Simulation summary

At the PET-MAD-S 1.6 (machine-learned potential) level, HfCd₂O₄ (C2/m) (+1.5% biaxial strain parallel to (001)) (remark: without LO-TO splitting) shows a maximum zone-center phonon frequency (no LO-TO splitting) of 684 1/cm.
At the HSE06 level, CdCa₄Te₅ (I4/mmm) shows a calculated Eg (direct) of 1.465 eV.
According to SevenNet-l3i5 (machine-learned potential), ordered Cs₀.₅Rb₂.₅CO₃F (Pm) has a lowest Γ-point phonon frequency excluding acoustic modes (imaginary reported as negative) of -39.08 1/cm.
At the PBEsol level, Sc2HfAu (P4/mmm) (on the lattice of Sc2HfCu) shows an electronic density of states near the Fermi level (within about 0.2 eV) of 0.974 states/eV per atom and an average band velocity magnitude at EF of 3.094 10⁵ m/s.